Ag₅Ca₆Ir (Cmmm, no. 65) by r²SCAN => colour CIELAB (L*) 82, colour CIELAB (a*) 0.00, colour CIELAB (b*) 5, colour CIELAB (C*) 5
AuInSc (P6₃/mmc, no. 194) by r²SCAN => colour CIELAB (L*) 80, colour CIELAB (a*) -2, colour CIELAB (b*) 7, colour CIELAB (C*) 7
Ti2NbBi (P4/mmm) by r²SCAN => colour CIELAB (L*) 79, colour CIELAB (a*) -1, colour CIELAB (b*) 2, colour CIELAB (C*) 3
Mg₂Pt (I4/mcm, no. 140) by r²SCAN => colour CIELAB (L*) 86, colour CIELAB (a*) -4, colour CIELAB (b*) 11, colour CIELAB (C*) 12
AlNVZr₂ (P4/mmm, no. 123) by r²SCAN => colour CIELAB (L*) 76, colour CIELAB (a*) 4, colour CIELAB (b*) -6, colour CIELAB (C*) 7
FeRu₅Ti₆ (Immm, no. 71) by r²SCAN => colour CIELAB (L*) 82, colour CIELAB (a*) -1, colour CIELAB (b*) -2, colour CIELAB (C*) 2
Mg2Zr2Pt3 (R3m) by r²SCAN => colour CIELAB (L*) 76, colour CIELAB (a*) -1, colour CIELAB (b*) 3, colour CIELAB (C*) 3
Ba₂Ga₂Sn₃ (C2/m, no. 12) by r²SCAN => colour CIELAB (L*) 80, colour CIELAB (a*) -4, colour CIELAB (b*) 2, colour CIELAB (C*) 4